First-principles data

| compound | space group | system | theory | result |
|---|---|---|---|---|
| La6YRh4 | No. 1 | - | r²SCAN | volume 27.7 Å³ per atom |
| FrV2S4 | No. 58 | - | r²SCAN | mean Bader basin volume (Fr) 38.9 Å³; mean Bader basin volume (V) 9.4 Å³; mean Bader basin volume (S) 25.2 Å³ |
| VS2 | P63mc | - | r2SCAN+rVV10 | absorption of a small sphere in water (400 to 700 nm) 16 μm²/μm³; absorption of a small sphere in water (700 to 1350 nm) 5.3 μm²/μm³ |
| TlSbO2 | C2/c | 121Sb Mössbauer spectrum | r2SCAN+rVV10 | isomer shift against InSb (Sb) -1.51 mm/s; quadrupole coupling (Sb) 14.67 mm/s; field gradient Vzz (Sb) -33.5 ×10²¹ V/m²; field gradient's asymmetry (Sb) 0.40 |